Mn3Ni5Pt2 (Pmmm, #47) was studied in DFT-PBEsol (remark: without LO-TO splitting), where its highest-frequency Γ mode without LO–TO splitting equals 291 cm^-1. InPd4Sb3 (Imm2, #44) was studied in DFT-PBEsol (remark: without LO-TO splitting), where its highest-frequency Γ mode without LO–TO splitting equals 209 cm^-1. HgMg2Se4Zn (I-42m, #121) was studied in PET-OMat-S+D3(BJ) (machine-learned potential) (remark: without LO-TO splitting), where its highest-frequency Γ mode without LO–TO splitting equals 289 cm^-1. Al4Co3Ni2Ru3 (P2/m, #10) was studied in SevenNet-l3i5 (machine-learned potential) (remark: without LO-TO splitting), where its highest-frequency Γ mode without LO–TO splitting equals 374 cm^-1. C2Hf3NbSi2 (P3m1, #156) was studied in DFT-PBEsol (remark: without LO-TO splitting), where its highest-frequency Γ mode without LO–TO splitting equals 603 cm^-1. Within MACE-MPA-0 (machine-learned potential), Cl6HgMnRb2 (R-3, #148) (remark: not the ground state; without LO-TO splitting) is found to have a highest-frequency Γ mode without LO–TO splitting of 252 cm^-1. CrO6OsTl (P312, #149) was studied in DFT-PBEsol (remark: without LO-TO splitting), where its highest-frequency Γ mode without LO–TO splitting equals 682 cm^-1. Within DFT-PBEsol, NbWMn4 (P-3m1) (remark: without LO-TO splitting) is found to have a highest-frequency Γ mode without LO–TO splitting of 320 cm^-1. BaNiSn (P2_13, #198) was studied in DFT-PBEsol (remark: without LO-TO splitting), where its highest-frequency Γ mode without LO–TO splitting equals 240 cm^-1. Within MACE-MPA-0 (machine-learned potential), Sc4GaC2Sb (P-6m2) (remark: without LO-TO splitting) is found to have a highest-frequency Γ mode without LO–TO splitting of 442 cm^-1. Within SevenNet-0 (machine-learned potential), CaGe2PdPt (I-4m2, #119) (remark: without LO-TO splitting) is found to have a highest-frequency Γ mode without LO–TO splitting of 207 cm^-1. Co5Rh4 (I4/mmm, #139) was studied in MACE-MPA-0 (machine-learned potential) (remark: without LO-TO splitting), where its highest-frequency Γ mode without LO–TO splitting equals 226 cm^-1. Hf3Nb2C3N2 (I4/mmm) was studied in DFT-PBEsol (remark: without LO-TO splitting), where its highest-frequency Γ mode without LO–TO splitting equals 642 cm^-1. Within SevenNet-l3i5+D3(BJ) (machine-learned potential), La2LiNbO6 (P2_1/c, #14) (remark: without LO-TO splitting) is found to have a highest-frequency Γ mode without LO–TO splitting of 686 cm^-1. Co2MgZr3 (P4/mmm, #123) was studied in DFT-PBEsol (remark: without LO-TO splitting), where its highest-frequency Γ mode without LO–TO splitting equals 225 cm^-1. AgAlZr (Cmcm, #63) was studied in DFT-PBEsol (remark: without LO-TO splitting), where its highest-frequency Γ mode without LO–TO splitting equals 409 cm^-1.